Task: estimate the MGGAC result for the point defect Al_Co in hcp Co [P63/mmc] (substituted fraction x = 1/36) (remark: doubtful).
Answer: net spin moment of the cell 61.67 μB